monoclinic MgAs$_2$P$_2$ (space group P2$_1$/c) | r²SCAN | energy of formation: -0.32 eV per atom
rhombohedral barium lead fluoride (BaPbF$_6$) (space group R-3) | r²SCAN | energy of formation: -2.97 eV per atom